PBEsol gives rhombohedral Al3Ga3InP7 in R3m a bulk modulus B_0 of 82 GPa.
MACE-MPA-0 (machine-learned potential) gives rhombohedral AgPSe2 in R-3m a bulk modulus B_0 of 60 GPa.